First-principles data

Calculations on rhombohedral HgAgF<sub>3</sub> in No. 161 with r2SCAN yield a formation energy of -1.40 eV per atom. Calculations on Mg2CrF6 in P2/m with r2SCAN+U yield a formation energy of -3.39 eV per atom. With r2SCAN+U, we obtain for Ni2O3 in Pbcn a formation energy of -0.91 eV per atom. As measured, Ni2O3 (phase not stated) has a formation enthalpy of -489.5 kJ/mol. With r2SCAN+rVV10, we obtain for Hf3Zr2Sb3 in P63/mcm a formation energy of -0.61 eV per atom. With r2SCAN+D3, we obtain for (PBr3)(P4O9) in R3m a formation energy of -1.62 eV per atom. With r2SCAN, we obtain for Al3O4F in Cmcm a formation energy of -3.29 eV per atom. Calculations on monoclinic Ni<sub>3</sub>Li<sub>5</sub>O<sub>8</sub> in No. 13 with r2SCAN yield a formation energy of -1.63 eV per atom. Calculations on orthorhombic Al<sub>2</sub>Fe<sub>2</sub>Sr<sub>4</sub>O<sub>11</sub> in No. 65 with r2SCAN+U yield a formation energy of -2.73 eV per atom. With r2SCANh, we obtain for triclinic CuFeC<sub>2</sub>O<sub>6</sub> in No. 2 a formation energy of -1.39 eV per atom. Calculations on tetragonal Be<sub>2</sub>PtPd in No. 123 with r2SCAN yield a formation energy of -0.68 eV per atom. Calculations on monoclinic PaN<sub>2</sub> in No. 12 with r2SCAN yield a formation energy of -1.68 eV per atom. Calculations on BaAlSiH in P3m1 with r2SCAN yield a formation energy of -0.55 eV per atom.